Calculated properties

Li2MnS4Sc (No. 10), neutral S vacancy (V_S) (next to 3 Li, 2 Mn and 1 Sc), 32-site supercell, all Δμ = 0 relative to the elemental phases; r2SCAN+rVV10 (remark: doubtful: it includes the strain energy of another functional's geometry); formation enthalpy 1.4 eV
AlRu3Ta4 (No. 123); PBEsol; atomic volume 16 Å^3/atom